Q: What does r2SCAN+rVV10 give for monoclinic C₁₁H₁₆O₈ (P2₁)?
A: The electron m* (∥ a) is 5.7 m_0 and the effective mass of electrons along the crystallographic b axis is 9.6 m_0.